Calculated properties

thermal ALD of HfSi on Si-terminated HfSi(210) (axes b < c < a) from HfCl4, then SiH3N(CH3)2, doses: 10 Pa for 2 s then 100 Pa for 10 s, with 5 s purges by a mean-field microkinetic model on RPBE//rev-vdW-DF2 (worse than guessing on published processes) (remark: this model missed its lab check; saturation is unsure, as dense layers rebuild the surface; no growth of HfSi; that may be false, as this functional puts deposition too far uphill) → net number of Hf atoms deposited per unit area per cycle at 400 °C 0.00 atoms/nm², net number of Si atoms deposited per unit area per cycle at 400 °C 0.00 atoms/nm²